First-principles data

[RPBE//r2SCAN+rVV10] (-111) surface of HfF4, reaction Hf(acac)* + F* + Sn(acac)2(g) → Hf(acac)2* + SnF(acac)(g) at a top Hf atom (originally bonded to 6 F), surface unit cell of 1.78 nm² (remark: not checked against measurements): reaction energy of ligand uptake = -0.05 eV